Task: estimate the PBEsol result for tetragonal Ba2S2Te2Zr (I4/mmm).
Answer: average volume per atom 30.4 Å^3/atom